Simulation summary

formula & theory & remark & lg(k$_{des}$/s⁻¹) at T = 200 °C & lg(k$_{des}$/s⁻¹) at T = 300 °C & lg(k$_{des}$/s⁻¹) at T = 400 °C \\
\hline
CHCOH adsorbed on the Ru (10$\bar{1}$5) facet & detailed balance with unit sticking on r2SCAN+rVV10//rev-vdW-DF2 & the same calculation in rev-vdW-DF2 missed its lab check on binding energies & -26.3 & -18.6 & -13.2 \\
cyclo[C(CH$_2$CH$_3$)CH$_2$CH$_2$CH$_2$CH$_2$CH](ads) on Mo(111) & detailed balance with unit sticking on r2SCAN+rVV10//rev-vdW-DF2 & the same calculation in rev-vdW-DF2 missed its lab check on binding energies & -0.9 & 2.5 & 4.9 \\
CH$_3$CH(CH$_3$)NCH$_2$(ads) on NiSi(111) with Ni/Si termination & detailed balance with unit sticking on RPBE//rev-vdW-DF2 & the same calculation in rev-vdW-DF2 missed its lab check on binding energies & 5.9 & 8.1 & 9.6 \\
Al(CH3)3 adsorbed on W(110) & detailed balance with unit sticking on r2SCAN+rVV10//rev-vdW-DF2 & the same calculation in rev-vdW-DF2 missed its lab check on binding energies; some starts fell apart, so it may be short-lived & -5.1 & -0.9 & 2.1 \\
AlCl₃/Rh(211) & detailed balance with unit sticking on optB88-vdW//rev-vdW-DF2 & the same calculation in rev-vdW-DF2 missed its lab check on binding energies; some starts fell apart, so it may be short-lived & -14.0 & -8.7 & -5.1 \\
SiCl3F adsorbed on Mo/Si-terminated tetragonal MoSi2(110) & detailed balance with unit sticking on r2SCAN+rVV10//rev-vdW-DF2 & the same calculation in rev-vdW-DF2 missed its lab check on binding energies & -0.3 & 2.6 & 4.5 \\
cyclo[C(CH$_2$CH$_3$)(SiI$_3$)CHCHCHCH]* on Si-terminated IrSi(011) (lattice axes b < a < c) & detailed balance with unit sticking on optB88-vdW//rev-vdW-DF2 & the same calculation in rev-vdW-DF2 missed its lab check on binding energies & 1.1 & 4.5 & 6.9 \\
AlF$_3$(ads) on RhAl(110) with Al/Rh termination & detailed balance with unit sticking on r2SCAN+rVV10//rev-vdW-DF2 & the same calculation in rev-vdW-DF2 missed its lab check on binding energies & -6.8 & -2.8 & 0.1 \\
H2O adsorbed on Mo/N-terminated β-Mo2N(001) & detailed balance with unit sticking on rev-vdW-DF2 & this method missed its lab check on binding energies & 7.2 & 8.6 & 9.5 \\
CoCp(CO)2 adsorbed on Al/Co-terminated CoAl(110) & detailed balance with unit sticking on RPBE//rev-vdW-DF2 & the same calculation in rev-vdW-DF2 missed its lab check on binding energies; the program warned about an electronic state & 5.6 & 7.8 & 9.3 \\
Ti(CH3CH(CH3)O)4 adsorbed on Si-terminated C49-TiSi2(021) (axes a < c < b) & detailed balance with unit sticking on rev-vdW-DF2 & this method missed its lab check on binding energies & 2.6 & 5.9 & 8.1 \\
BH2N(C(CH3)(NCH3))(CH3) adsorbed on Ir(111) & detailed balance with unit sticking on rev-vdW-DF2 & this method missed its lab check on binding energies; a bond is so stretched that an adsorbate may be little more than its pieces; some starts fell apart, so it may be short-lived & -10.0 & -4.6 & -0.9 \\